DFT results

Crystal & Space group & Case & Method & Substitution energy [eV] \\
\hline
Ti3Ru8Al5 & No. 107 & Ge_Al (site 1 of 5), sublattice concentration 1/10 & HSE & -0.04 \\